Simulation summary

| crystal | symmetry | system | theory | work function [eV] | experiment |
|---|---|---|---|---|---|
| V | Im3̄m | (101̄0) surface plane, slab thickness = 11.1 Å | rev-vdW-DF2 | 4.16 | V (bcc, Im-3m): work function = 4.3 eV (photoelectric emission) |
| NbPt4Pd2 | - | (110) film, about 11 Å thick (on the ordered crystal's own axes), with Ni for the outermost Pd | DFT-HSE06 | 5.17 | - |